Computed values

| Formula | Symmetry | System | Method | Electron affinity [eV] |
|---|---|---|---|---|
| (100)-oriented TiGeO4 surface | Cmmm, no. 65 | outermost layer O, subsurface TiGeO2, from the bulk band edges | r²SCAN | 6.08 |
| SrLaGaS4 | P21/m | (011) surface, ending in S over Sr, from the bulk band edges | HSE06 | 2.95 |
| SrAl2O(BO3)2 | R-3c | (01-12) surface, ending in half a plane of O over half a plane of Sr, half a plane of O and B, from the bulk band edges | HSE06 | 1.81 |
| (10-10)-oriented cesium nickel bromide surface | P6_3/mmc, no. 194 | outermost layer Cs, subsurface Br, from the bulk band edges | r2SCAN+U+rVV10 | 3.02 |